DFT results

1. an adlayer of OH on Si-terminated hexagonal MoSi2(10-11), 1.07 nm² cell: rev-vdW-DF2 (remark: not checked against measurements; lies above a mixture of thinner and denser layers in rev-vdW-DF2) adlayer formation energy per adsorbate at 5.6/nm², with gaseous H<sub>2</sub>O and H<sub>2</sub> as reference states -1.05 eV
2. SiH* on Mo(321), simulation cell of 1.11 nm² in the surface plane: RPBE//rev-vdW-DF2 (remark: at best metastable in rev-vdW-DF2) adlayer formation energy per adsorbate at 16.2/nm², with gaseous SiH<sub>4</sub> and H<sub>2</sub> as reference states -0.51 eV
3. HCOO* on Ir(111), simulation cell of 1.03 nm² in the surface plane: RPBE//rev-vdW-DF2 integral formation energy per adsorbate at 1.0 nm⁻² coverage, vs. H<sub>2</sub>O(g), CH<sub>4</sub>(g) and H<sub>2</sub>(g) 2.03 eV, integral formation energy per adsorbate at 2.9 nm⁻² coverage, vs. H<sub>2</sub>O(g), CH<sub>4</sub>(g) and H<sub>2</sub>(g) 2.07 eV, integral formation energy per adsorbate at 4.8 nm⁻² coverage, vs. H<sub>2</sub>O(g), CH<sub>4</sub>(g) and H<sub>2</sub>(g) 2.11 eV, integral formation energy per adsorbate at 5.8 nm⁻² coverage, vs. H<sub>2</sub>O(g), CH<sub>4</sub>(g) and H<sub>2</sub>(g) 2.13 eV, integral formation energy per adsorbate at 6.8 nm⁻² coverage, vs. H<sub>2</sub>O(g), CH<sub>4</sub>(g) and H<sub>2</sub>(g) 2.16 eV, integral formation energy per adsorbate at 7.8 nm⁻² coverage, vs. H<sub>2</sub>O(g), CH<sub>4</sub>(g) and H<sub>2</sub>(g) 2.24 eV
4. adlayer of dmpd on Ru(0001), 1.02 nm² cell, dmpd: 2,4-dimethylpentadienyl: rev-vdW-DF2 (remark: not checked against measurements) adlayer formation energy per adsorbate at 1.0/nm², with gaseous CH<sub>4</sub> and H<sub>2</sub> as reference states 3.94 eV, adlayer formation energy per adsorbate at 2.0/nm², with gaseous CH<sub>4</sub> and H<sub>2</sub> as reference states 4.38 eV, adlayer formation energy per adsorbate at 2.9/nm², with gaseous CH<sub>4</sub> and H<sub>2</sub> as reference states 5.19 eV, adlayer formation energy per adsorbate at 3.9/nm², with gaseous CH<sub>4</sub> and H<sub>2</sub> as reference states 5.71 eV
5. layer of CH<sub>3</sub>CH(CH<sub>3</sub>)O adsorbed on the silicon-terminated (021) face of C49-TiSi<sub>2</sub> (indexed with a < c < b), simulation cell of 1.36 nm² in the surface plane: rev-vdW-DF2 (remark: not checked against measurements) integral formation energy per adsorbate at 0.7 nm⁻² coverage, vs. CH<sub>4</sub>(g), H<sub>2</sub>O(g) and H<sub>2</sub>(g) 0.44 eV, integral formation energy per adsorbate at 1.5 nm⁻² coverage, vs. CH<sub>4</sub>(g), H<sub>2</sub>O(g) and H<sub>2</sub>(g) 0.47 eV, integral formation energy per adsorbate at 2.2 nm⁻² coverage, vs. CH<sub>4</sub>(g), H<sub>2</sub>O(g) and H<sub>2</sub>(g) 0.52 eV, integral formation energy per adsorbate at 2.9 nm⁻² coverage, vs. CH<sub>4</sub>(g), H<sub>2</sub>O(g) and H<sub>2</sub>(g) 0.64 eV, integral formation energy per adsorbate at 3.7 nm⁻² coverage, vs. CH<sub>4</sub>(g), H<sub>2</sub>O(g) and H<sub>2</sub>(g) 0.72 eV, integral formation energy per adsorbate at 4.4 nm⁻² coverage, vs. CH<sub>4</sub>(g), H<sub>2</sub>O(g) and H<sub>2</sub>(g) 0.88 eV
6. an adlayer of NH on Si-terminated TaSi2(10-12), 1.53 nm² cell: optB88-vdW//rev-vdW-DF2 (remark: not checked against measurements) adlayer formation energy per adsorbate at 0.7/nm², with gaseous NH<sub>3</sub> and H<sub>2</sub> as reference states -1.23 eV
7. SiH* on Rh(111), simulation cell of 1.01 nm² in the surface plane: RPBE//rev-vdW-DF2 (remark: lies above a mixture of thinner and denser layers in rev-vdW-DF2) adlayer formation energy per adsorbate at 13.9/nm², with gaseous SiH<sub>4</sub> and H<sub>2</sub> as reference states -0.71 eV
8. OH overlayer on NiSi(010) (mixed Ni/Si termination, b < a < c), simulation cell of 1.16 nm² in the surface plane: r²SCAN+rVV10//rev-vdW-DF2 (remark: not checked against measurements; lies above a mixture of thinner and denser layers in rev-vdW-DF2) adlayer formation energy per adsorbate at 3.5/nm², with gaseous H<sub>2</sub>O and H<sub>2</sub> as reference states -1.52 eV, adlayer formation energy per adsorbate at 5.2/nm², with gaseous H<sub>2</sub>O and H<sub>2</sub> as reference states -1.55 eV
9. atomic fluorine adsorbed as a layer on Co/Si-terminated CoSi<sub>2</sub>(110), simulation cell of 1.21 nm² in the surface plane: optB88-vdW//rev-vdW-DF2 (remark: not checked against measurements; the surface itself rearranges; lies above a mixture of thinner and denser layers in rev-vdW-DF2; may be far too high, as forms that rebuild the surface were set aside) average formation energy per adsorbate at a coverage of 14.0 nm⁻², relative to gas-phase F<sub>2</sub> -3.70 eV
10. atomic carbon adsorbed as a layer on Al/Rh-terminated RhAl(110), simulation cell of 1.01 nm² in the surface plane: r²SCAN+rVV10//rev-vdW-DF2 (remark: not checked against measurements; the surface itself rearranges; at best metastable in rev-vdW-DF2) adlayer formation energy per adsorbate at 7.9/nm², with gaseous CH<sub>4</sub> and H<sub>2</sub> as reference states 3.54 eV, adlayer formation energy per adsorbate at 10.9/nm², with gaseous CH<sub>4</sub> and H<sub>2</sub> as reference states 3.71 eV, adlayer formation energy per adsorbate at 11.9/nm², with gaseous CH<sub>4</sub> and H<sub>2</sub> as reference states 3.80 eV
11. an adlayer of CH3C on Sc/Si-terminated ScSi(010) (axes c < a < b), 1.16 nm² cell: RPBE//rev-vdW-DF2 (remark: not checked against measurements) adlayer formation energy per adsorbate at 6.0/nm², with gaseous CH<sub>4</sub> and H<sub>2</sub> as reference states 2.78 eV, adlayer formation energy per adsorbate at 6.9/nm², with gaseous CH<sub>4</sub> and H<sub>2</sub> as reference states 2.86 eV, adlayer formation energy per adsorbate at 7.7/nm², with gaseous CH<sub>4</sub> and H<sub>2</sub> as reference states 2.99 eV, adlayer formation energy per adsorbate at 8.6/nm², with gaseous CH<sub>4</sub> and H<sub>2</sub> as reference states 3.12 eV
12. adsorbed layer of B atoms on Ni(111), simulation cell of 0.85 nm² in the surface plane: rev-vdW-DF2 (remark: not checked against measurements; the surface itself rearranges; lies above a mixture of thinner and denser layers in rev-vdW-DF2) adlayer formation energy per adsorbate at 4.7/nm², with gaseous BH<sub>3</sub> and H<sub>2</sub> as reference states -1.36 eV
13. adlayer of atomic Si on Si-terminated tetragonal WSi2(112), simulation cell of 1.24 nm² in the surface plane: r²SCAN+rVV10//rev-vdW-DF2 (remark: not checked against measurements; the surface itself rearranges) adlayer formation energy per adsorbate at 7.2/nm², with gaseous SiH<sub>4</sub> and H<sub>2</sub> as reference states -0.04 eV, adlayer formation energy per adsorbate at 14.5/nm², with gaseous SiH<sub>4</sub> and H<sub>2</sub> as reference states 0.04 eV, adlayer formation energy per adsorbate at 16.9/nm², with gaseous SiH<sub>4</sub> and H<sub>2</sub> as reference states 0.08 eV
14. overlayer of OH on Si-terminated TiSi(210) (b < c < a setting), simulation cell of 0.97 nm² in the surface plane: RPBE//rev-vdW-DF2 (remark: not checked against measurements; at best metastable in rev-vdW-DF2; lies above a mixture of thinner and denser layers in rev-vdW-DF2) adlayer formation energy per adsorbate at 12.3/nm², with gaseous H<sub>2</sub>O and H<sub>2</sub> as reference states -0.32 eV
15. CHC/NbSi<sub>2</sub>(10-12) adlayer system with Si termination, simulation cell of 1.53 nm² in the surface plane: rev-vdW-DF2 (remark: not checked against measurements) adlayer formation energy per adsorbate at 0.7/nm², with gaseous CH<sub>4</sub> and H<sub>2</sub> as reference states 2.11 eV, adlayer formation energy per adsorbate at 2.6/nm², with gaseous CH<sub>4</sub> and H<sub>2</sub> as reference states 2.26 eV, adlayer formation energy per adsorbate at 3.3/nm², with gaseous CH<sub>4</sub> and H<sub>2</sub> as reference states 2.32 eV, adlayer formation energy per adsorbate at 3.9/nm², with gaseous CH<sub>4</sub> and H<sub>2</sub> as reference states 2.41 eV
16. acac adlayer on Al/Co-terminated CoAl(110), 0.91 nm² cell, acac: acetylacetonate: rev-vdW-DF2 (remark: not checked against measurements; the program warned about an electronic state) integral formation energy per adsorbate at 2.2 nm⁻² coverage, vs. CH<sub>4</sub>(g), H<sub>2</sub>O(g) and H<sub>2</sub>(g) 3.45 eV
17. adsorbed Cl atoms on the Si-terminated IrSi(011) facet (b < a < c setting), simulation cell of 1.57 nm² in the surface plane: RPBE//rev-vdW-DF2 (remark: not checked against measurements) average formation energy per adsorbate at a coverage of 10.2 nm⁻², relative to gas-phase Cl<sub>2</sub> -1.28 eV